Calculated properties

crystal & system & functional & remark & result \\
\hline
HCl-covered rutile TiO$_{2}$(110) (3.5 HCl/nm², initially bare) & surface unit cell of 1.15 nm² & r2SCAN+rVV10 & a rebuilt layer, which a real surface needn't reach; sensitive to the slab's thickness & mean Bader charge (added Cl bonded to 1 Ti) -0.60 e; mean Cl-Ti bond length (added Cl bonded to 1 Ti) 2.351 Å \\
fully Si–OH terminated 4H-SiC(0001) (one OH per top Si) after F replaces 3.1 × 10¹⁴ OH per cm² & surface unit cell of 0.98 nm² & r2SCAN+rVV10 & on the hexagonally stacked one of this polytype's two terraces; the starting surface has a lower form & mean Bader charge (added F bonded to 1 Si) -0.87 e; mean F-Si bond length (added F bonded to 1 Si) 1.598 Å \\